MoS2 monolayer after addition of H at an areal density of 1.4 per square nanometre, recoil ejection of H from the surface, kick along the outward normal to the H atom, which has 1 H-S bond to the surface and is outermost, 1.40 nm² cell at 0 K | r2SCAN meta-GGA | H–S bond length to the surface before the recoil: 1.40 Å | Bader partial charge on the recoil hydrogen atom before it is kicked: 0.02 e | average net atomic charge (Bader) per S atom bonded to it before the recoil is applied: -0.40 e